Computed values

With HSE06, we obtain for MgMoF6 in No. 163 (+0.8% (0001) biaxial strain) a net moment of 0.25 μB per atom. With LDA, we obtain for alpha-O in C2/m a net moment of 1.00 μB per atom. Calculations on FeCo8 in No. 139 (+2% [110] uniaxial strain, lateral dimensions fixed) with r2SCAN yield a net moment of 1.92 μB per atom. Calculations on Co in No. 225 (spin-parallel state) with r2SCAN yield a net moment of 1.84 μB per atom. Experiment gives Co (fcc, Fm-3m) a saturation moment per atom of 1.7 μB (approximate value). Calculations on Cs2NaTiCl6 in Fm-3m (at 1.5 GPa) with PBEsol yield a net moment of 0.10 μB per atom. With LDA, we obtain for Mn3Sn in No. 221 (remark: not the ground state) a net moment of 1.26 μB per atom. Calculations on MnFeGe in No. 194 (6 GPa) with PBEsol+SOC yield a net moment of 0.88 μB per atom. Calculations on FePd2Au in No. 123 (spin spiral, turn angle 120°) with PBEsol yield a net moment of 0.00 μB per atom. Calculations on FeCo5Al4 in No. 123 with PBEsol+SOC yield a net moment of 0.52 μB per atom. Calculations on Co4PdNi in No. 8 with HSE06 yield a net moment of 1.50 μB per atom. Calculations on MgCo6GaC2 in No. 225 (under uniaxial strain of -1.5% in the [111] direction) with BEEF-vdW yield a net moment of 0.11 μB per atom. Calculations on Cr3Ru in Pm-3n (on the lattice of Cr3Co) with r2SCAN yield a net moment of 0.00 μB per atom. With PBEsol, we obtain for Tm2O2Se in No. 164 a net moment of 0.76 μB per atom. With HSE06, we obtain for CrN in No. 139 (+2% (110) biaxial strain) a net moment of 0.00 μB per atom. With r2SCAN+rVV10, we obtain for BaSrScFeO6 in F-43m (on the lattice of BaSrScTiO6) a net moment of 0.30 μB per atom. With HSE06, we obtain for MnCr2PbSe6 in No. 146 a net moment of 0.90 μB per atom. With PBEsol, we obtain for antiperovskite Co4N (under uniaxial strain of +1% in the [001] direction) a net moment of 1.23 μB per atom. Calculations on IrF4 in Fdd2 (-1% biaxial strain in the (100) plane) with HSE06 yield a net moment of 0.20 μB per atom. With GAM, we obtain for Nb2Re2Se5Te3 in No. 156 a net moment of 0.12 μB per atom. Calculations on CsRb2MnO4 in No. 121 (1 GPa) with rMS-RPBEl yield a net moment of 0.25 μB per atom. Calculations on CaCoNiGe2 in No. 119 (-1% (001) biaxial strain) with MGGAC yield a net moment of 0.20 μB per atom. With HSE06, we obtain for RbErS2 in No. 166 (under uniaxial strain of +1% in the [1-100] direction) a net moment of 0.75 μB per atom. With LDA (VWN), we obtain for Mo2Mn in No. 139 (at the lattice parameters of Nb2Mn) a net moment of 0.61 μB per atom. With PBEsol, we obtain for FePtPdNi5 in P4/mmm a net moment of 0.81 μB per atom.